{"compound": "TaNb2Mn8Al", "space_group": "P3m1", "method": "r2SCAN", "main component V_zz of the EFG tensor at Ta [×10²¹ V/m²]": -7.36, "(V_xx − V_yy)/V_zz at the Ta site": 0.91, "abs(C_Q) for Ta [MHz]": 565, "highest-frequency Ta NQR line [MHz]": 110, "main component V_zz of the EFG tensor at Al [×10²¹ V/m²]": 0.88, "(V_xx − V_yy)/V_zz at the Al site": 0.94}
{"compound": "Ga₂GeSe", "space_group": "#122", "method": "r2SCAN", "main component V_zz of the EFG tensor at Ga [×10²¹ V/m²]": -14.3, "(V_xx − V_yy)/V_zz at the Ga site": 0.45, "abs(C_Q) for Ga [MHz]": 59.1, "highest-frequency Ga NQR line [MHz]": 30.5, "main component V_zz of the EFG tensor at Ge [×10²¹ V/m²]": -0.59, "(V_xx − V_yy)/V_zz at the Ge site": 0.00}